First-principles data

potassium cadmium neptunium chloride KCdNpCl6 [P-31c, trigonal] / r2SCAN+U / Bader volume averaged over K sites: 22.6 Å3 / Bader volume averaged over Cd sites: 15.9 Å3 / Bader volume averaged over Np sites: 21.6 Å3 / Bader volume averaged over Cl sites: 35.9 Å3
TiMnFeSi [F-43m] / r2SCAN / DOS at the Fermi level: 0.73 per eV per atom
UNTe [P4/nmm, tetragonal] / r2SCAN / partial DOS of U 6d states at EF per eV and U atom: 0.090 / partial DOS of U 5f states at EF per eV and U atom: 1.32 / partial DOS of N 2p states at EF per eV and N atom: 0.018 / partial DOS of Te 5s states at EF per eV and Te atom: 0.005 / partial DOS of Te 5p states at EF per eV and Te atom: 0.19
V6MoMn5 intermetallic [Immm, orthorhombic] / r2SCAN / formation energy: -0.19 eV per atom
CsCu2AtCl2 [P21/m, monoclinic] / r2SCAN+rVV10 / Bader volume averaged over Cs sites: 36.7 Å3 / Bader volume averaged over Cu sites: 13.8 Å3 / Bader volume averaged over At sites: 45.2 Å3 / Bader volume averaged over Cl sites: 29.5 Å3
Sc2MgCu [P4/mmm] / r2SCAN / shortest Sc–Cu distance: 2.78 angstrom / shortest Sc–Mg distance: 3.24 angstrom
Pt5In2S6 [P21/c] / r2SCAN / conduction-band effective mass 8° off the bc-plane normal: 0.47 m₀ / electron effective mass along a direction 8° from [001]: 0.72 m₀ / conduction-band effective mass along b: 2.1 m₀
MnSbSe3 [Pnma, orthorhombic] / r2SCAN+rVV10 / absolute value of the nuclear quadrupole coupling constant of antimony: 194 MHz / highest nuclear quadrupole resonance frequency of antimony: 57.8 MHz